Within transition-state theory on HSE06-D3(BJ)//r2SCAN+rVV10 with a ωB97M-V cluster correction, the etch step (*N)SiF3 + PF3(g) → *N(PF2) + SiF4(g) (PF3 breaking the last Si-N back bond; once the site has reacted with 2 HF) on β-Si3N4(0001) with 6.0 NH2 and 6.0 NH per nm² (1.50 nm² cell) (remark: r2SCAN+rVV10 missed its lab check on barriers) is found to have a log10 of the elementary-step rate per free surface site in s⁻¹ from the gas at p = 1 Torr and T = 25 °C of -29.0, a log10 of the elementary-step rate per free surface site in s⁻¹ from the gas at p = 1 Torr and T = 250 °C of -16.3, a log10 of the elementary-step rate per free surface site in s⁻¹ from the gas at p = 1 Torr and T = 600 °C of -9.4, a log10 k (k in s⁻¹, reaction from the adsorbed state, 25 °C) of -23.2, a log10 k (k in s⁻¹, reaction from the adsorbed state, 250 °C) of -8.6 and a log10 k (k in s⁻¹, reaction from the adsorbed state, 600 °C) of -0.8. ruthenium monoaluminide (RuAl) (#221) ([210] tensile deformation with full transverse and shear relaxation) was studied in r2SCAN (remark: past the first instability in r2SCAN), where its minimum Ru–Ru distance at maximum stress among atoms that are neighbors in the unstrained crystal equals 2.84 Å, its longest Ru–Ru bond length at peak stress (bonds as defined in the unstrained crystal) equals 3.52 Å, its minimum Al–Al distance at maximum stress among atoms that are neighbors in the unstrained crystal equals 2.84 Å, its longest Al–Al bond length at peak stress (bonds as defined in the unstrained crystal) equals 3.52 Å, its shortest interatomic distance d(Ru–Al) at the highest stress for pairs that were neighbours before straining equals 2.56 Å and its d_max(Ru–Al) at peak stress over pairs that are neighbors at zero strain equals 2.82 Å. The recoil ejection of H2O from the surface of amorphous SiO2 bearing OH, reconstructed and then loaded with 4.1 HF per square nanometre (0 K, 1.45 nm² cell, kick of H2O as one unit along the outward surface normal, not covalently bound, H outermost) was studied in HSE06 on r2SCAN geometries (remark: not checked against measurements; a learned potential made the glass), where its frozen-geometry removal energy E_rem of neutral H2O equals 0.73 eV. layered hexagonal (held flat) GaN with Zn on 16.7% of the cation sites and Si on 16.7% of the cation sites (clamped to the wurtzite phase's (0001) plane at 0% biaxial strain, one quasi-random Ga32Zn8Si8N48 cell) was studied in r2SCAN+rVV10, where its Q_Bader(Ga), mean equals 1.69 e, its Q_Bader(Zn), mean equals 1.13 e, its Q_Bader(Si), mean equals 3.13 e and its Q_Bader(N), mean equals -1.84 e. A Mg–Sc defect pair (Mg_Al–Sc_Al) in 2H-aluminium nitride (charge 0, spin 1/2, about Cs symmetry, nucleus: Sc with 4 N at 2.04 to 2.05 Å, part of the defect, 4.98 Å from the atom with the most spin) was studied in DD-PBE0 on HSE06 geometries (remark: not checked against measurements), where its scandium-45 quadrupole coupling constant (QCC) equals -9.43 MHz. A Si atom (bonded to 3 O at 1.61 to 1.67 Å and 1 Si at 2.47 Å; 1.3 Å from the defect's centre; 5.0 Å into the amorphous SiO2 from the interface) at an O vacancy (charge 0; 4.9 Å into the amorphous SiO2 from the interface) in a stack of m-HfO2(001) on a-SiO2 was studied in r2SCAN ΔSCF on HSE06 geometries (remark: atoms' shifts narrowly missed their lab check; one small model of the interface; the frozen core made Si's shifts 12% too large in test molecules), where its Si 2p chemical shift from the average binding energy in the bulk-like region of the amorphous SiO2 in the absence of the defect equals -0.85 eV. Within PBE0-D3(BJ)/SMD//B3LYP-D4, the combined attack of HF and H3O⁺ on a SiF3-N(CH3)2 cluster representing SiCN with Si–N bond rupture in aqueous medium (explicit solvation by 3 extra waters, 1 molar etchant in preassociated form, associative channel) (remark: this method missed its lab check) is found to have a ΔG(separated reactants → product complex) at 25 °C of -113.8 kJ mol⁻¹. acetic acid adsorbed on graphite(0001) (0.77 intact molecules per nm²) was studied in r2SCAN+rVV10, where its closest nonbonded C···C contact between adsorbate and surface equals 3.21 Å, its largest-magnitude change in C-H bond length on adsorption (signed) equals 0.002 Å, its largest-magnitude change in C-O bond length on adsorption (signed) equals 0.002 Å and its largest-magnitude change in O-H bond length on adsorption (signed) equals 0.001 Å.